First-principles data

Ti2RuNiAl2 [P-6m2]
functional: DFT-PBEsol
bulk modulus: 162 GPa